Formula & System & Method & Remark & avg. reaction energy, zero to current coverage [eV] & Average reaction energy from 5.9 per nm² to this coverage [eV] \\
\hline
7.8 HF nm⁻² on initially bare Si(111) with the (2×2) adatom–rest-atom reconstruction & reaction HF(g) → HF(surface, split or whole), 1.53 nm² surface cell & r²SCAN+rVV10 & this method missed its lab check on metals; a rebuilt layer, which a real surface needn't reach & -2.30 & -0.80 \\